DFT results

Co diffusion along the symmetric tilt grain boundary of hcp Ru with boundary plane (11-22) and tilt axis [1-100] was studied in DFT-r2SCAN (remark: this method missed its lab check), where its energy of Co in the substitutional position above its ground-state configuration there equals 0.00 eV, its E(Co_Ru + V_Ru pair) − E(most stable Co state there) equals 2.28 eV and its ΔE of the Co interstitial or interstitialcy vs. the most stable Co configuration there equals 2.57 eV. Co diffusion along the Σ5 (210)[001] symmetric tilt grain boundary in fcc Cu was studied in DFT-PBEsol (remark: the same calculation in r2SCAN missed its lab check), where its energy of Co in the substitutional position above its ground-state configuration there equals 0.00 eV, its E(Co_Cu + V_Cu pair) − E(most stable Co state there) equals 0.61 eV and its ΔE of the Co interstitial or interstitialcy vs. the most stable Co configuration there equals 0.37 eV. Co diffusion along the coincidence interface of Ru(0001) with β-Si3N4(0001) (periodic interface cell with 25:3 surface cells, 30° between the lattices, Si3N4 strain 2.6% × 2.6%) was studied in DFT-r2SCAN (remark: this method missed its lab check; an idealized interface), where its energy of Co in the substitutional position above its ground-state configuration there equals 0.00 eV, its E(Co_Ru + V_Ru pair) − E(most stable Co state there) equals 1.11 eV and its ΔE of the Co interstitial or interstitialcy vs. the most stable Co configuration there equals 0.99 eV.